Computed values

α-cristobalite SiO2(101) with 4.9 single silanols per nm², reaction O-H* + SiCl4 + NH3 → O-SiCl3* + NH3·HCl (first ligand exchange), 1.63 nm² cell by RPBE//r²SCAN+rVV10 (remark: not checked against measurements) -> co-adsorption energy of both molecules before reaction (negative if bound) -0.15 eV, reaction energy (from the separated reactants to the adsorbed products, before desorption) -0.63 eV
HZO in Pc, Ga-vacancy pair (Ga(Hf)–V(O)), polar orthorhombic phase, Hf and Zr in alternate (001) planes, charge +2, spin 1/2, on the O site with 2 Hf and 1 Zr at a mean 2.11 Å, about C1 symmetry, nucleus: O with 2 Zr at 2.13 to 2.45 Å and 2 Hf at 2.18 to 2.25 Å, 2.79 Å from the atom with the most spin by r²SCAN on HSE06 geometries -> quadrupole coupling eQVzz/h of ¹⁷O -1.72 MHz, net spin on the atom (in its Voronoi cell) 0.038 electrons
rhombohedral Bi2Te3 in R-3m, interstitial Na by HSE06 + a hydrogenic model with r²SCAN's band mass (remark: a lower state may be missing; spin-orbit coupling matters here, and is left out; this method missed its lab check) -> transition level above valence band (+1/0) 0.86 eV, transition level below conduction band (+1/0) 0.00 eV
amorphous In-Zn oxide (In:Zn = 2:1), Zn atom (bonded to 4 O; 3.54 Å from the defect) at interstitial H (charge +1; as a hydroxyl; nearest metals Zn at 2.4 Å, In at 2.6 Å, In at 2.7 Å, In at 2.7 Å and Zn at 3.0 Å) by HSE06 on r²SCAN geometries (remark: such values missed their lab check; a learned potential made the glass; includes a lasting rearrangement of the glass) -> quadrupole coupling C_Q of ⁶⁷Zn 23.9 MHz